First-principles data

1. tetragonal ScAlN2 in P4/mmm, #123: PBEsol lattice parameter a 3.035 Å, c lattice constant 4.311 Å, D_calc 4.180 g/cm³, average nearest-neighbor distance 2.146 Å, minimum distance between any two atoms 2.146 Å
2. monoclinic Pt4Si3Ge in Pm, #6, Bi-for-Si substitution (site 3 of 3), 8.33% Bi-doped, at a (001) biaxial strain of -3% (ordered structure's axes): PBE lattice parameter a 5.538 Å, lattice parameter b 3.539 Å, c lattice constant 6.485 Å, average distance from the dopant site to its 8 nearest neighbors 2.870 Å, per-atom volume change ΔV/V_0 3.770 %